Ni(IO3)2·2H2O (Pbca) by r2SCAN+rVV10 → mean electron effective mass 0.66 electron masses
Br₆Cs₂Li₂Pb (C2/m, monoclinic) by r2SCAN+SOC → r2SCAN gap with the coupling 3.38 eV